Simulation summary

| formula | symmetry | functional | relative AFQMC correction to the equilibrium volume [%] |
|---|---|---|---|
| AlCaO₄Y | I4mm, no. 107 | AFQMC on the volume (against r2SCAN) | 0.5 |